Simulation summary

Within mBEEF, the (001) surface of HfCoAl2 (Cmcm) (13.2 Å film) (remark: doubtful: it includes the strain energy of another functional's geometry) is found to have a surface energy σ of 2.2 J/m².
A Pd(Co) center (next to 8 Si) in tetragonal Co3VSi5 (I-4m2, tetragonal) (1 in every 12 substituted) was studied in v2-sregTM, where its average DOS within approximately ±0.4 eV of the Fermi level equals 0.309 states/eV per atom.
Within HSE06, a sheet of Mo2S3Te (remark: doubtful) is found to have a conduction band minimum below the vacuum level of 4.6 eV.
Within HSE06, the (11-20) surface of BaRhCu2 (R3m) (4.3 Å film) is found to have an average DOS within approximately ±0.2 eV of the Fermi level of 0.504 states/eV per atom.
orthorhombic MoW6Ta5 (Immm, orthorhombic) was studied in SevenNet-0 (machine-learned potential), where its lowest ω_opt(Γ) (< 0 if imaginary) equals 48.95 1/cm.
An ultrathin sheet of triclinic V2NiF12 (P-1, triclinic) (1 ML) was studied in HSE06, where its conduction band minimum below the vacuum level equals 6.7 eV.
Within PET-OMAD-S (machine-learned potential), monoclinic Pd7Ti3 (C2/m, monoclinic) (remark: without LO-TO splitting) is found to have a highest-frequency Γ mode without LO–TO splitting of 243 1/cm.
Within PBEsol, a neutral Ti vacancy (14-fold site) in Ti4ZnN2 (Cmcm) (42-atom cell) is found to have an average DOS within approximately ±0.4 eV of the Fermi level of 0.527 states/eV per atom.
Within r2SCAN+D3(BJ), a neutral S vacancy (site 1 of 4) in Hf3Zr2S8Te2 (P-3m1) (45-atom cell) is found to have an average DOS within approximately ±0.4 eV of the Fermi level of 0.298 states/eV per atom.
A W(V) center (site 2 of 8) in monoclinic CoIrV2Ge2 (Pm, monoclinic) (1 in every 16 substituted) was studied in optB88-vdW (remark: doubtful: it includes the strain energy of another functional's geometry), where its substitution energy E_sub equals 1.2 eV.
Within PBEsol, the cubic GaCuPdIr(110) surface (F-43m, cubic) (8.4 Å thick film) is found to have an average DOS within approximately ±0.2 eV of the Fermi level of 0.578 states/eV per atom.
the tetragonal BiMgBaH(100) surface (P4/nmm, tetragonal) (9.4 Å thick film) was studied in MACE-MPA-0 (machine-learned potential), where its surface energy σ equals 0.6 J/m².
The (001) surface of ZrGe3 (Cmcm) (7.6 Å film) was studied in PBEsol, where its vacuum work function equals 4.3 eV.
Within HSE06, tetragonal NdSF (P4/nmm, tetragonal) is found to have a magnetic moment of 1.0 μB/atom.
A Fe(Al) center (site 2 of 2) in monoclinic ordered In0.75Al0.25As (Cm, monoclinic) (1 in every 6 substituted) was studied in LDA (remark: doubtful: it includes the strain energy of another functional's geometry), where its substitution energy E_sub equals 2.7 eV.
Within PBEsol+D3, the orthorhombic CdBeSe2(010) surface (Pmc21, orthorhombic) (20.9 Å thick film) is found to have a valence band maximum below the vacuum level of 5.5 eV.